## AgAsSe (P21)
DFT (r2SCAN) results
average QTAIM charge of Ag: 0.31 e
average QTAIM charge of As: 0.18 e
average QTAIM charge of Se: -0.49 e

## V4PtGa (Cmc21, #36)
DFT (r2SCAN) results
average QTAIM charge of V: 0.48 e
average QTAIM charge of Pt: -1.54 e
average QTAIM charge of Ga: -0.37 e

## Zr6Si2P (P-62m)
DFT (r2SCAN) results
average QTAIM charge of Zr: 1.01 e
average QTAIM charge of Si: -1.97 e
average QTAIM charge of P: -2.12 e

## Ca8NiIn2 (C2/m, #12)
DFT (r2SCAN) results
average QTAIM charge of Ca: 1.17 e
average QTAIM charge of Ni: -3.38 e
average QTAIM charge of In: -3.00 e

## NaLaCoWO6 (P21)
r2SCAN+U results
average QTAIM charge of Na: 0.90 e
average QTAIM charge of La: 2.17 e
average QTAIM charge of Co: 1.45 e
average QTAIM charge of W: 3.15 e
average QTAIM charge of O: -1.28 e

## Tl5PuSe4 (C2/m, #12)
r2SCAN+rVV10 results
average QTAIM charge of Tl: 0.46 e
average QTAIM charge of Pu: 1.72 e
average QTAIM charge of Se: -1.00 e

## Ba2AlGe3 (Pmm2)
DFT (r2SCAN) results
average QTAIM charge of Ba: 1.19 e
average QTAIM charge of Al: 1.02 e
average QTAIM charge of Ge: -1.13 e

## TiSiAs (P4/nmm, #129)
DFT (r2SCAN) results
average QTAIM charge of Ti: 1.40 e
average QTAIM charge of Si: -0.52 e
average QTAIM charge of As: -0.88 e

## LaSc2Pt2 (I4/mmm, #139)
DFT (r2SCAN) results
average QTAIM charge of La: 1.46 e
average QTAIM charge of Sc: 1.47 e
average QTAIM charge of Pt: -2.20 e

## K2BiPuSe4 (P2/m)
r2SCAN+rVV10 results
average QTAIM charge of K: 0.80 e
average QTAIM charge of Bi: 1.20 e
average QTAIM charge of Pu: 1.74 e
average QTAIM charge of Se: -1.13 e

## TaNbFe4 (F-43m, #216)
DFT (r2SCAN) results
average QTAIM charge of Ta: 0.78 e
average QTAIM charge of Nb: 0.86 e
average QTAIM charge of Fe: -0.41 e

## Al2AmS4 (Cccm, #66)
DFT (r2SCAN) results
average QTAIM charge of Al: 2.35 e
average QTAIM charge of Am: 1.51 e
average QTAIM charge of S: -1.55 e

## ScNi9Sb2 (P4/mmm, #123)
DFT (r2SCAN) results
average QTAIM charge of Sc: 1.51 e
average QTAIM charge of Ni: -0.24 e
average QTAIM charge of Sb: 0.33 e

## Ba2AlGe (P21/m)
DFT (r2SCAN) results
average QTAIM charge of Ba: 1.12 e
average QTAIM charge of Al: -0.20 e
average QTAIM charge of Ge: -2.04 e

## LaCo3Si2 (P6/mmm)
DFT (r2SCAN) results
average QTAIM charge of La: 1.46 e
average QTAIM charge of Co: -0.53 e
average QTAIM charge of Si: 0.07 e

## Ni10Sn5P3 (P-1)
DFT (r2SCAN) results
average QTAIM charge of Ni: -0.11 e
average QTAIM charge of Sn: 0.44 e
average QTAIM charge of P: -0.38 e

## Au8Sn3 (C2/m, #12)
DFT (r2SCAN) results
average QTAIM charge of Au: -0.32 e
average QTAIM charge of Sn: 0.86 e

## SrZnF6 (P-1, #2)
DFT (r2SCAN) results
average QTAIM charge of Sr: 1.77 e
average QTAIM charge of Zn: 1.57 e
average QTAIM charge of F: -0.56 e

## YAg2F6 (C2/m, #12)
DFT (r2SCAN) results
average QTAIM charge of Ag: 1.06 e
average QTAIM charge of Y: 2.42 e
average QTAIM charge of F: -0.76 e

## MgIr4B4 (P42/n, #86)
DFT (r2SCAN) results
average QTAIM charge of Mg: 1.67 e
average QTAIM charge of Ir: -0.57 e
average QTAIM charge of B: 0.16 e

## AuRhF6 (C2/m)
r2SCAN+rVV10 results
average QTAIM charge of Au: 1.40 e
average QTAIM charge of Rh: 1.90 e
average QTAIM charge of F: -0.55 e

## Sn2AsSe (R-3m, #166)
r2SCAN+rVV10 results
average QTAIM charge of Sn: 0.83 e
average QTAIM charge of As: -0.83 e
average QTAIM charge of Se: -0.83 e

## Ba2RhP (Amm2, #38)
r2SCAN+rVV10 results
average QTAIM charge of Ba: 1.13 e
average QTAIM charge of Rh: -0.99 e
average QTAIM charge of P: -1.27 e

## CoRhAl2 (P4/mmm, #123)
DFT (r2SCAN) results
average QTAIM charge of Co: -1.93 e
average QTAIM charge of Rh: -2.14 e
average QTAIM charge of Al: 2.03 e